Al$_3$Cd$_5$ (#123) by PET-OMat-S (machine-learned potential) → lowest q = 0 optical phonon frequency ν$_{opt}$ (minus sign if imaginary) 29.48 cm^-1
BiNa$_3$S$_4$ (#217) by r2SCAN-L → E$_f$ -0.79 eV per atom
ZrTi$_2$HfO$_8$ (#44) by optB88-vdW → calculated lowest direct bandgap 2.547 eV
CdZn$_3$Te$_4$ (#38) by r2SCAN → mass density 5.348 g/cm3, nearest-neighbor distance averaged over all atoms 2.663 Å, lattice parameter along the a axis 4.412 Å, cell length b 10.61 Å, c-axis lattice parameter 10.86 Å, average distance from Zn to its 4 nearest neighbors 2.670 Å